AuRb2I in No. 166 by DFT (PBEsol) -> GH 5.09 GPa, isotropic Young's modulus in the Voigt–Reuss–Hill (VRH) scheme 13.22 GPa, c11 17.54 GPa, c12 6.08 GPa, c13 9.22 GPa